{"compound": "VWN2", "space_group": "Imm2", "system": "neutral N vacancy, 32-atom cell, from the pure elements", "method": "PET-OMAD-S (machine-learned potential)", "formation energy [eV]": 2.35}
{"compound": "tetragonal TiIrO₄", "space_group": "P-42₁m", "system": "neutral oxygen-site vacancy (V_O) (next to 1 Ir and 2 Ti), supercell of 24 atoms", "method": "DFT-r2SCAN", "density of states within about 0.4 eV of the Fermi level [states/eV per atom]": 0.310}